First-principles data

TbNiSb2 (P4/nmm), (100) surface, 8.6 Å film / PBEsol / density of states N(E) averaged over approximately EF ± 0.2 eV 2.224 states/eV per atom / electron spin polarization in an energy window around EF -69.97 % / maximum spin magnetic moment on a single atom 5.802 μB
Mn₄ZnGaC₂ (P6̄m2, hexagonal), (112̄0) surface plane, 5.7-Å-thick slab / r²SCAN / density of states N(E) averaged over approximately EF ± 0.2 eV 0.478 states/eV per atom / electron spin polarization in an energy window around EF -8.92 % / maximum spin magnetic moment on a single atom 3.221 μB
Au₈Al (C2/m, monoclinic), (100) surface plane, 4.4-Å-thick slab / PBEsol (remark: doubtful) / density of states N(E) averaged over approximately EF ± 0.2 eV 0.346 states/eV per atom
InGa₃N₂Sb₂ (Cm, monoclinic) / PBEsol / density of states N(E) averaged over approximately EF ± 0.2 eV 0.150 states/eV per atom / G_VRH 33.09 GPa / Young's modulus (Voigt–Reuss–Hill average) 87.29 GPa / polycrystalline Poisson's ratio ν (Hill average) 0.319 / longitudinal wave speed cL in a polycrystal 4.437 km s⁻¹ / isotropic aggregate VS 2.287 km s⁻¹
Ru₄PdSi₅ (P4/mmm, tetragonal) / r2SCAN+SOC / density of states N(E) averaged over approximately EF ± 0.2 eV 0.182 states/eV per atom
Zr₂ZnAl (Amm2, orthorhombic), (010) surface plane, 5.0-Å-thick slab / BEEF-vdW / density of states N(E) averaged over approximately EF ± 0.2 eV 1.264 states/eV per atom
Pt₂NiCuAl₆ (P3m1, trigonal) / PBEsol / density of states N(E) averaged over approximately EF ± 0.2 eV 0.202 states/eV per atom
SrTl₃ (Pm3̄m, cubic), (111) surface plane, 16.9-Å-thick slab / r2SCAN+SOC (remark: doubtful: the cells may differ in a second way, such as a distortion that only some of them made, so their differences needn't come from the stated change) / density of states N(E) averaged over approximately EF ± 0.2 eV 0.548 states/eV per atom
MgPd₂As (Pnma, orthorhombic), (001) surface plane, 5.6-Å-thick slab / HSE06 / density of states N(E) averaged over approximately EF ± 0.2 eV 0.405 states/eV per atom
LuAuSi (P-6m2) / r²SCAN / density of states N(E) averaged over approximately EF ± 0.2 eV 0.197 states/eV per atom
Pt₄In (I4/m, tetragonal), (100) surface plane, 6.3-Å-thick slab / r2SCAN+SOC (remark: doubtful) / density of states N(E) averaged over approximately EF ± 0.2 eV 0.967 states/eV per atom
CuAu₅Sn₄ (I4, tetragonal), (110) surface plane, 5.9-Å-thick slab / r2SCAN+SOC (remark: doubtful) / density of states N(E) averaged over approximately EF ± 0.2 eV 0.364 states/eV per atom
XA-type Fe₂CoSi, (110) surface plane, 5.9-Å-thick slab / PBEsol / density of states N(E) averaged over approximately EF ± 0.2 eV 0.853 states/eV per atom / electron spin polarization in an energy window around EF -29.20 % / maximum spin magnetic moment on a single atom 2.731 μB
LaPd4Sn6 (I-42m), (001) surface, 10.0 Å film / HSE06 / density of states N(E) averaged over approximately EF ± 0.2 eV 0.298 states/eV per atom
WMoGe₄ (P4/mmm, tetragonal), (110) surface plane, 9.3-Å-thick slab / PBEsol / density of states N(E) averaged over approximately EF ± 0.2 eV 0.630 states/eV per atom
RuNi (P3m1, trigonal) / HSEsol / density of states N(E) averaged over approximately EF ± 0.2 eV 0.667 states/eV per atom
Mo₆Ni₇ (R3̄m, rhombohedral), (101̄1) surface plane, 4.0-Å-thick slab / HSEsol / density of states N(E) averaged over approximately EF ± 0.2 eV 0.652 states/eV per atom
Pd₅BiSe₂ (I4/mmm, tetragonal), two-dimensional structure, number of layers: 2 / HSE06+D3(BJ) (remark: doubtful) / density of states N(E) averaged over approximately EF ± 0.2 eV 0.398 states/eV per atom
CeCoC2 (Cc) / r2SCAN+rVV10 / density of states N(E) averaged over approximately EF ± 0.2 eV 1.442 states/eV per atom
Sc₄Ir₂Rh (R3̄m, rhombohedral), (0001) surface plane, 7.3-Å-thick slab / HSE06 / density of states N(E) averaged over approximately EF ± 0.2 eV 0.528 states/eV per atom
Ta₃Ni₄ (I4/mmm, tetragonal) / HSE06 / density of states N(E) averaged over approximately EF ± 0.2 eV 0.358 states/eV per atom
Ba₂SnBi₂ (Immm, orthorhombic), (001) surface plane, 5.1-Å-thick slab / r2SCAN+SOC / density of states N(E) averaged over approximately EF ± 0.2 eV 0.959 states/eV per atom
C14 YRu₂, (101̄0) surface plane, 4.5-Å-thick slab / r²SCAN / density of states N(E) averaged over approximately EF ± 0.2 eV 1.340 states/eV per atom
SrMg₂Ag₄ (I4/mmm, tetragonal), (100) surface plane, 7.2-Å-thick slab / BLYP (remark: doubtful) / density of states N(E) averaged over approximately EF ± 0.2 eV 0.476 states/eV per atom